| Formula | Space group | Case | Functional | Remark | Result |
|---|---|---|---|---|---|
| MgZrAuAg | F-43m | neutral zirconium monovacancy, supercell size: 32 atoms | OFR2 | - | density of states within about 0.4 eV of the Fermi level 0.562 states/eV per atom |
| Co4PdAl5(110) surface | P4/mmm | d_slab = 6.0 Å | BEEF-vdW | - | work function 4.95 eV |
| Mo2SiGe3 | Cm | neutral silicon monovacancy, vs. pure elements, 36 atoms/cell | DFT-HSE06 | doubtful: it includes the strain energy of another functional's geometry | defect formation energy 3.06 eV |
| Ca2Rh4AlSi3 | P-4m2 | neutral Si vacancy (5-fold site), 40-atom cell | SCAN | - | density of states within about 0.4 eV of the Fermi level 0.388 states/eV per atom |
| K2CdSbH(100) surface | P2_1/m | d_slab = 21.2 Å | DFT-r2SCAN | - | calculated smallest direct gap 1.163 eV |
| Sr2Au4Ge3Sb | C222 | La substituting for Sr, 1 in 6 | DFT-PBEsol | - | density of states within about 0.4 eV of the Fermi level 0.370 states/eV per atom |
| BaLa3(110) surface | P4/mmm | d_slab = 13.1 Å | HISS | - | calculated band gap 0.00 eV |
| InAlTe2(11-20) surface | R3m | d_slab = 10.1 Å | DFT-r2SCAN | - | ionization potential 4.86 eV |
| Li3AlGa2O6 | Cm | - | DFT (LDA) | doubtful: it includes the strain energy of another functional's geometry | energy of formation -2.35 eV per atom |
| Ti2ZrMoC4(11-20) surface | R3m | d_slab = 7.8 Å | PET-OMAD-S (machine-learned potential) | - | surface energy 3.30 J/m² |
| CrPd3Cu3 | - | (0001) film, about 11 Å thick, orientation given in the ordered crystal's axes, with vanadium in place of the outermost chromium | HISS | doubtful: the cells may be in different spin or electronic states, so their differences needn't come from the stated change | density of states within about 0.2 eV of the Fermi level 0.170 states/eV per atom; spin polarisation near the Fermi level 6.90 %; largest spin moment on one atom 3.859 μB |
| BeP2(001) surface | P2_1/c | d_slab = 6.9 Å | DFT-r2SCAN | - | ionization potential 5.24 eV |
| Sc2TeSe | P-6m2 | neutral carbon at an interstitial site, supercell size: 48 atoms | DFT (LDA) | - | density of states within about 0.4 eV of the Fermi level 0.704 states/eV per atom |
| RhPt2Al4(10-11) surface | R-3m | d_slab = 10.8 Å | DFT-r2SCAN | - | surface energy 1.82 J/m² |
| HfSnS3Te | P3m1 | - | rev-vdW-DF2 | doubtful | density of states within about 0.4 eV of the Fermi level 0.264 states/eV per atom |
| Nb2Sn3 | Cmce | (010) surface, 10.1 Å film | WC | - | calculated band gap 0.00 eV |